Computed values

compound  symmetry  method  bulk modulus [GPa]
MgSc4Ag5  P4/mmm  GGA-PBEsol  86
ordered TaW₀.₅Mo₀.₅  P4mm  PET-OMAD-S (machine-learned potential)  221